Simulation summary

r2SCAN ΔSCF on r2SCAN+rVV10 geometries run on bare NiAl (110) substrate, surface Ni atom (bonded to 6 Al and 3 Ni, and to O of the adsorbate; 0.2 Å below the adsorbate-free surface's top heavy atom) beside intact adsorbed SO2, θ = 1.08 nm⁻² (remark: its lab check passed, but had no case like this) finished: Ni 2p3/2 binding energy (referenced to the Fermi level, calibrated to one measured line) = 852.27 eV, nickel 2p3/2 core-electron binding energy shift (ΔCEBE) from the same level in the substrate = -0.61 eV, Ni 2p3/2 CLS in the initial-state approximation, relative to the substrate peak = -0.61 eV, ΔBE_final(Ni 2p3/2) vs. substrate peak = 0.00 eV
r2SCAN ΔSCF on r2SCAN+rVV10 geometries run on bare (010) surface of NiSi (space group Pnma, b < a and b < c), surface Ni atom (bonded to 4 Si, and to S of the adsorbate; 0.2 Å above the adsorbate-free surface's top heavy atom) beside intact adsorbed EtSH, θ = 0.89 nm⁻² (remark: its lab check passed, but had no case like this; the thin slab distorts; the surface is metastable, as it has a lower form; its calibration, in a metal, may not carry over; at best metastable, as a reacted form is lower) finished: Ni 2p3/2 binding energy (referenced to the Fermi level, calibrated to one measured line) = 853.08 eV